PET-OMat-S (machine-learned potential) gives TaMo3CN3 (space group P3m1) a formation enthalpy of -0.51 eV/atom. DFT-LDA gives monoclinic IrSe2 (space group C2/m) (remark: doubtful: it includes the strain energy of another functional's geometry) a formation enthalpy of -0.35 eV/atom.